According to r2SCAN+rVV10 with HSE06 band edges, Cl on S's site in Pd3P2S8 [P-3m1] (site 2d at 1/3 2/3 0.6, in the growth that favours it most) (remark: further charges may be stable) has a formation energy with Fermi level in mid gap of 0.75 eV. According to DFT (r2SCAN), KVO3 (100) [Pbcm, no. 57] (O termination above O, V and O) has a surface energy of 0.5 J/m².